PET-OMat-S (machine-learned potential) gives SiGe (P21) an energy of mixing from Ge and Si in the P43212 structure of 38.60 meV/atom.